Simulation summary

1. Sm2Tc2O7 (space group Fd-3m): r2SCAN meta-GGA largest spin moment within a sphere without 4f moments 1.70 μB, best other order less best altermagnet -6.5 meV per magnetic atom
2. Ba1 Co4 Dy1 O7 (space group No. 36): r2SCAN+U largest spin moment within a sphere without 4f moments 2.77 μB, best other order less best altermagnet -11 meV per magnetic atom
3. Dy1 Fe1 Ge2 (space group No. 11): r2SCAN meta-GGA largest spin moment within a sphere without 4f moments 1.75 μB
4. Ba2 O6 Re1 Tb1 (space group No. 225): r2SCAN meta-GGA largest spin moment within a sphere without 4f moments 0.86 μB
5. Dy1 Ge2 Mn2 (space group No. 139): r2SCAN meta-GGA largest spin moment within a sphere without 4f moments 3.51 μB
6. SmMn2Si2 (space group I4/mmm): r2SCAN meta-GGA largest spin moment within a sphere without 4f moments 3.35 μB
7. Ba5 Mn4 O21 Sm8 (space group No. 87): r2SCAN+U largest spin moment within a sphere without 4f moments 3.98 μB, best other order less best altermagnet -0.6 meV per magnetic atom
8. Ho3Mn3Ga2Si (space group P-62m): r2SCAN meta-GGA largest spin moment within a sphere without 4f moments 3.85 μB